- clean Ru(0001), reaction Ru(acac)3 → C15H20O6Ru* + H* (by C-H scission; Ru(acac)3 = tris(acetylacetonato)ruthenium) at a full inhibitor layer of bis(dimethylamino)dimethylsilane (bound by SiMe2(NMe2)2 → SiC6H17N2* + ½ H2; 1.9 per nm²), less one molecule per cell,, 1.57 nm² cell, gas at 10 Pa: transition-state theory on optB88-vdW//r2SCAN+rVV10 (remark: not checked against measurements; from a constrained structure, not a true saddle; the top may be a constrained point on the way into the layer; with estimated vibrations) log10 of the net rate per site in s⁻¹, ignoring competing reactions (150 °C) 0.2, log10 of the net rate per site in s⁻¹, ignoring competing reactions (250 °C) 0.8, log10 of the net rate per site in s⁻¹, ignoring competing reactions (350 °C) 0.1
- amorphous SiO2 with 4.1 OH per nm², bis(ethylcyclopentadienyl)ruthenium adsorbed on a full inhibitor layer of (dimethylamino)dimethyl(3,3,3-trifluoropropyl)silane (bound by SiMe2(C2H4CF3)(NMe2) + H* → SiC5H10F3* + C2H7N; 2.1 per nm²), less one molecule per cell,, 1.45 nm² cell, gas at 10 Pa: transition-state theory on HSE06-D3(BJ)//r2SCAN+rVV10 (remark: not checked against measurements; one patch of a glass that a learned potential made; the slab has a lower form; with estimated vibrations) log10 of the equilibrium fractional coverage by the intact molecule, ignoring reactions (250 °C) -3.6
- a-HfO$_{2}$ with a surface OH coverage of 6.7 per nm², HfCl4 adsorbed on a full inhibitor layer of benzotriazole (bound by benzotriazole + OH* → C6H4N3* + H2O; 4.2 per nm²), less one molecule per cell,, 1.19 nm² cell: ωB97M-V//r2SCAN+rVV10 (remark: not checked against measurements; it binds more strongly between the inhibitors; one patch of a glass that a learned potential made) molecular adsorption energy (negative if bound) -1.30 eV
- β-Si$_{3}$N$_{4}$(0001) with 6.0 Si-H/nm² and 6.0 NH/nm², reaction N-H* + Ru(EtCp)2 → N-Ru(EtCp)* + EtCpH (Ru(EtCp)2 = bis(ethylcyclopentadienyl)ruthenium), 1.50 nm² cell, gas at 10 Pa: transition-state theory on optB88-vdW//r2SCAN+rVV10 (remark: r2SCAN+rVV10 missed its lab check on sticking probabilities; other bonds change too; with estimated vibrations) log10 of the net rate per site in s⁻¹, ignoring competing reactions (150 °C) -24.6, log10 of the net rate per site in s⁻¹, ignoring competing reactions (250 °C) -20.1, log10 of the net rate per site in s⁻¹, ignoring competing reactions (350 °C) -17.0, log10 of the net rate per site in s⁻¹, ignoring competing reactions (450 °C) -14.7
- a-Al$_{2}$O$_{3}$ with a surface OH coverage of 7.2 per nm², MoCl5 adsorbed on a full inhibitor layer of octylphosphonic acid (bound by OctPO3H2 → OctPO3H2*; 4.5 per nm²), less one molecule per cell,, 1.11 nm² cell, gas at 10 Pa: transition-state theory on optB88-vdW//r2SCAN+rVV10 (remark: not checked against measurements; one patch of a glass that a learned potential made; the reference layer relaxed to a lower form; the slab has a lower form; with estimated vibrations) log10 of the equilibrium fractional coverage by the intact molecule, ignoring reactions (400 °C) -4.0
- clean Cu(111), reaction C3H7O* → C3H6O + H* at a full inhibitor layer of isopropanol (bound by iPrOH → C3H7O* + ½ H2; 3.4 per nm²), 1.48 nm² cell: transition-state theory on r2SCAN+rVV10 (remark: this method missed its lab check on layers' densities and losses) Arrhenius activation energy of the forward reaction (250 °C) 1.02 eV, log10 of the prefactor of the forward reaction in s⁻¹ (250 °C) 13.8, log10 of the rate constant of the forward reaction in s⁻¹ (250 °C) 4.0, log10 of the reverse rate constant in s⁻¹ (250 °C) 5.7, Arrhenius activation energy of desorption of the gaseous product (250 °C) 0.45 eV, log10 of the prefactor of desorption of the gaseous product in s⁻¹ (250 °C) 15.6
- pristine TiN(100), reaction Mo(CO)6 → Mo(CO)5* + CO* at a full inhibitor layer of hexafluoroacetylacetone (enol) (bound by Hhfac → C5HO2F6* + ½ H2; 2.8 per nm²), less one molecule per cell,, 1.78 nm² cell, gas at 10 Pa: transition-state theory on rev-vdW-DF2//r2SCAN+rVV10 (remark: not checked against measurements; its electronic state is in doubt; the product can fall back, so it assumes a further step that takes 1 s; with estimated vibrations) log10 of the net rate per site in s⁻¹, ignoring competing reactions (150 °C) -23.1, log10 of the net rate per site in s⁻¹, ignoring competing reactions (250 °C) -21.7, log10 of the net rate per site in s⁻¹, ignoring competing reactions (350 °C) -20.7
- pristine TiC(100), reaction HfCp(NMe2)3 → Hf(NMe2)3* + C5H5* (HfCp(NMe2)3 = (cyclopentadienyl)tris(dimethylamido)hafnium), 1.21 nm² cell, gas at 10 Pa: transition-state theory on r2SCAN+rVV10 (remark: this method missed its lab check on sticking probabilities; a higher saddle may lie on the way; a structure isn't fully relaxed; the product can fall back, so it assumes a further step that takes 1 s; the saddle covers only part of the step; with estimated vibrations) log10 of the net rate per site in s⁻¹, ignoring competing reactions (150 °C) -9.4, log10 of the net rate per site in s⁻¹, ignoring competing reactions (250 °C) -11.4, log10 of the net rate per site in s⁻¹, ignoring competing reactions (350 °C) -12.8, log10 of the net rate per site in s⁻¹, ignoring competing reactions (450 °C) -13.7
- hydrogen-terminated silicon (110) surface with one H atom on each topmost Si, reaction GeCl4 → GeCl3* + Cl* (opening one of the surface's Si-Si bonds), 1.25 nm² cell, gas at 10 Pa: transition-state theory on optB88-vdW//r2SCAN+rVV10 (remark: r2SCAN+rVV10 missed its lab check on sticking probabilities; a lower path may exist; a structure isn't fully relaxed; with estimated vibrations) log10 of the net rate per site in s⁻¹, ignoring competing reactions (150 °C) -27.8, log10 of the net rate per site in s⁻¹, ignoring competing reactions (250 °C) -22.5, log10 of the net rate per site in s⁻¹, ignoring competing reactions (350 °C) -18.8, log10 of the net rate per site in s⁻¹, ignoring competing reactions (450 °C) -16.3
- 4H-SiC(0001), with one H on each top Si atom, (cyclopentadienyl)tris(dimethylamido)hafnium adsorbed, 0.98 nm² cell, gas at 10 Pa: transition-state theory on rev-vdW-DF2//r2SCAN+rVV10 (remark: not checked against measurements; on the hexagonally stacked one of this polytype's two terraces) log10 of the equilibrium fractional coverage by the intact molecule, ignoring reactions (250 °C) -10.1
- clean W(110), reaction [C4H9S]* + W(CO)6 → [C4H9S]W(CO)5* + CO at a full inhibitor layer of butanethiol (bound by BuSH → C4H9S* + ½ H2; 6.1 per nm²), less one molecule per cell,, 1.48 nm² cell: rev-vdW-DF2//r2SCAN+rVV10 (remark: not checked against measurements; the reference layer relaxed to a lower form; the top may be a constrained point on the way into the layer) transition-state energy (relative to the separated reactants) 1.77 eV
- hydroxylated rutile SnO$_{2}$(110) carrying 4.7 terminal OH per nm² and 4.7 bridging OH per nm², reaction O-H* + MoCl5 → O-MoCl4* + HCl, 1.29 nm² cell, gas at 10 Pa: transition-state theory on HSE06-D3(BJ)//r2SCAN+rVV10 (remark: r2SCAN+rVV10 missed its lab check on sticking probabilities; includes a surface proton's move; other bonds change too; sensitive to the slab's thickness; the saddle may be that of another motion) Arrhenius activation energy of the reaction from the adsorbed state (250 °C) 0.72 eV, log10 of the rate constant of the reaction from the adsorbed state in s⁻¹ (250 °C) 6.3
- wz-CoO(0001) with 5.7 bridging OH nm⁻², as a model of the native oxide on cobalt, reaction C6H11* + H2O → C6H12O + H* at a full inhibitor layer of 3-hexyne (bound by hexyne + H* → C6H11*; 2.8 per nm²), 1.40 nm² cell, gas at 10 Pa: transition-state theory on optB88-vdW//r2SCAN+rVV10 (remark: r2SCAN+rVV10 missed its lab check on layers' densities and losses; a higher saddle may lie on the way; a lower path may exist; includes a rearrangement of the surface; this method nearly closes the oxide's gap; with estimated vibrations) log10 of the net rate per site in s⁻¹, ignoring competing reactions (150 °C) -14.5, log10 of the net rate per site in s⁻¹, ignoring competing reactions (250 °C) -11.6, log10 of the net rate per site in s⁻¹, ignoring competing reactions (350 °C) -9.6, log10 of the net rate per site in s⁻¹, ignoring competing reactions (450 °C) -8.1
- bare c-TaN(100) (distorted), bis(ethylcyclopentadienyl)ruthenium adsorbed, 1.54 nm² cell: transition-state theory on r2SCAN+rVV10 (remark: not checked against measurements; a structure isn't fully relaxed; the ideal slab's distortion is peculiar to this cell) Arrhenius activation energy of molecular desorption (250 °C) 1.11 eV, log10 of the prefactor of molecular desorption in s⁻¹ (250 °C) 17.5, log10 of the rate constant of molecular desorption in s⁻¹ (150 °C) 4.3, log10 of the rate constant of molecular desorption in s⁻¹ (250 °C) 6.8, log10 of the rate constant of molecular desorption in s⁻¹ (350 °C) 8.5, log10 of the rate constant of molecular desorption in s⁻¹ (450 °C) 9.7
- (0001) surface of cobalt with all fcc hollow sites occupied by hydrogen atoms, bis(ethylcyclopentadienyl)ruthenium adsorbed, 0.84 nm² cell: optB88-vdW//r2SCAN+rVV10 (remark: not checked against measurements; crowded by its periodic images) molecular adsorption energy (negative if bound) -1.18 eV
- Si$_{0.5}$Ge$_{0.5}$(100) with OH on the Si end and H on the Ge end of each dimer, placed on alternate sides of the row, Mo(CO)6 adsorbed, 1.22 nm² cell, gas at 10 Pa: transition-state theory on ωB97M-V//r2SCAN+rVV10 (remark: not checked against measurements; one random arrangement of the alloy) log10 of the equilibrium fractional coverage by the intact molecule, ignoring reactions (250 °C) -7.3
- native oxide of tungsten, modeled as amorphous WO$_{3}$ with 4.1 OH per nm², reaction C2H5O* + H2O → EtOH + OH* at a full inhibitor layer of ethanol (bound by EtOH + OH* → C2H5O* + H2O; 3.4 per nm²), 1.46 nm² cell: r2SCAN+rVV10 (remark: this method missed its lab check on layers' densities and losses; a lower path may exist; one patch of a glass that a learned potential made) activation barrier (from the adsorbed state) 1.50 eV, transition-state energy (relative to the separated reactants) 0.88 eV
- amorphous Si$_{2}$N$_{2}$O with surface coverages of 1.7 nm⁻² for NH$_{2}$, 3.4 nm⁻² for OH and 3.4 nm⁻² for NH, reaction O-H* + Hf(NMe2)4 → O-Hf(NMe2)3* + HNMe2 (Hf(NMe2)4 = tetrakis(dimethylamido)hafnium) at a full inhibitor layer of (dimethylamino)trimethylsilane (bound by SiMe3(NMe2) + H* → SiC3H9* + C2H7N; 2.5 per nm²), 1.18 nm² cell: ωB97M-V//r2SCAN+rVV10 (remark: not checked against measurements; from a constrained structure, not a true saddle; its edge-sharing tetrahedra may be unusually reactive; one patch of a glass that a learned potential made; the slab has a lower form) transition-state energy (relative to the separated reactants) 2.77 eV, activation barrier (from the adsorbed state) 3.62 eV, shift of the transition-state energy by the inhibitor (inhibited less uninhibited surface, each at its best site) 4.48 eV
- H-passivated Si(110) surface, one H on each outermost Si atom, against amorphous SiO$_{2}$ with an OH density of 4.1 per nm², initial uptake of RuO4 with no inhibitor, precursor at 10 Pa: transition-state theory on r2SCAN+rVV10 (no better than guessing on published processes) (remark: this method missed its lab check on sticking probabilities; first steps on ideal surfaces, not a film's selectivity; one patch of a glass that a learned potential made; the limits are for a further step that takes 1 s or no time; the slab has a lower form; this approach missed its lab check on selectivity; uptake on H-terminated Si(110) may be too low) lower limit of log10 of the uptake rate on H-terminated Si(110) over that on SiO2 (150 °C) 9.6, lower limit of log10 of the uptake rate on H-terminated Si(110) over that on SiO2 (250 °C) 8.0, lower limit of log10 of the uptake rate on H-terminated Si(110) over that on SiO2 (350 °C) 6.9, upper limit of log10 of the uptake rate on H-terminated Si(110) over that on SiO2 (150 °C) 21.6, upper limit of log10 of the uptake rate on H-terminated Si(110) over that on SiO2 (250 °C) 20.0, upper limit of log10 of the uptake rate on H-terminated Si(110) over that on SiO2 (350 °C) 18.9
- bare Mo(110), reaction C2H5* + H2 → C2H6 + H* at a full inhibitor layer of iodoethane (bound by EtI → C2H5* + I*; 2.6 per nm²), 1.54 nm² cell, gas at 10 Pa: transition-state theory on optB88-vdW//r2SCAN+rVV10 (remark: r2SCAN+rVV10 missed its lab check on layers' densities and losses; a lower path may exist; the loss may only thin the layer; the saddle may be that of another motion) log10 of the net rate per site in s⁻¹, ignoring competing reactions (150 °C) -3.6, log10 of the net rate per site in s⁻¹, ignoring competing reactions (250 °C) -2.3, log10 of the net rate per site in s⁻¹, ignoring competing reactions (350 °C) -1.4, log10 of the net rate per site in s⁻¹, ignoring competing reactions (450 °C) -0.8
- hydroxylated monoclinic ZrO$_{2}$($\bar{1}$11) with 4.5 bridging OH nm⁻², H2O adsorbed on a full inhibitor layer of ethanol (bound by EtOH + OH* → C2H5O* + H2O; 4.5 per nm²), 1.33 nm² cell: r2SCAN+rVV10 change in the cell's dipole moment on adsorption (positive if its positive end points outward) 0.01 e Å, zero-point correction to the adsorption energy 0.10 eV, harmonic entropy of adsorption (250 °C, 1 bar) -161 J/(mol K)